DFT results

r²SCANh predicts that La4Ti5Si4O22 (C2/m) has a calculated least direct gap of 0.64 eV, a density of 4.94 g/cm³ and an energy above competing phases of -11 meV/atom. HSE06+D3 gives As2S3 (P-1) a calculated least direct gap of 1.88 eV, a calculated band gap with spin-orbit coupling of 1.79 eV, a density of 3.88 g/cm³ and an energy above competing phases of 26 meV/atom. In the lab, As2S3 (amorphous) shows an optical gap of 2.34 eV (optical absorption). In the lab, As2S3 (orpiment, P21/c) shows a density of 3.49 g/cm³ (specific gravity). In the lab, As2S3 (phase not stated) shows a smallest direct gap of 2.9 eV (single crystal, optical absorption and reflectivity). hybrid DFT (HSE06) gives CuMg2GaS4 (I-42m) a calculated least direct gap of 3.00 eV and a calculated band gap with spin-orbit coupling of 2.99 eV. hybrid DFT (HSE06) predicts that gallium(III) telluride (Cc, monoclinic) has a calculated least direct gap of 1.54 eV and a calculated band gap with spin-orbit coupling of 1.15 eV. As measured, Ga2Te3 (sphalerite, F-43m) has a band gap of 1.35 eV (298 K). hybrid DFT (HSE06) gives CuGe2As3 (Cc) a calculated least direct gap of 0.12 eV and a calculated band gap with spin-orbit coupling of 0.00 eV. hybrid DFT (HSE06) gives aluminum niobate (I41md, tetragonal) a calculated least direct gap of 3.76 eV, a density of 4.97 g/cm³ and an energy above competing phases of 77 meV/atom. hybrid DFT (HSE06) predicts that TbAlSi2O7 (P21/c, monoclinic) (remark: 4f levels left out) has a calculated least direct gap of 7.29 eV. hybrid DFT (HSE06) gives Cu3VS4 (P-43m, cubic) a calculated least direct gap of 2.38 eV, a density of 3.78 g/cm³ and an energy above competing phases of -101 meV/atom. Measurements on it find a density of 4 g/cm³ (sulvanite).